Calculated properties

When AlGeAsO<sub>6</sub> in #150 is calculated with r²SCAN+rVV10, the formation energy per atom is -2.03 eV per atom.

When AgMo<sub>2</sub>O<sub>6</sub> in #6 is calculated with r²SCAN, the net magnetization is 0.00 μ_B/atom.

When Nd4TeSe5 in I-4 is calculated with r²SCAN+rVV10, the incompressibility is 61 GPa.

When CsKBi<sub>2</sub>Nb<sub>2</sub>WO<sub>12</sub> in #5 is calculated with r²SCAN, the density ρ is 5.65 g/cm³, the E<sub>compound</sub> − E<sub>competing</sub> phases is 73 meV atom⁻¹ and the crystal binding energy relative to isolated atoms is 5.47 eV per atom.

We ran r²SCAN on ZnIn2TiO6 in Pmmn and found that its net magnetization is 0.00 μ_B/atom.

We ran revTPSS on Ta<sub>4</sub>VC<sub>5</sub> in #87 and found that its density ρ is 13.01 g/cm³ and its electronic density of states at the Fermi level N(E<sub>F</sub>) is 0.41 per eV per atom.

Experimentally, Y2O3 (Ia-3) has a formation enthalpy of -1906.7 kJ/mol. We ran r²SCAN+rVV10 on cubic yttrium oxide in #206 and found that its formation energy per atom is -3.92 eV per atom.

When Hg<sub>3</sub>Ga<sub>2</sub>S<sub>6</sub> in #5 is calculated with r²SCAN, the net magnetization is 0.00 μ_B/atom.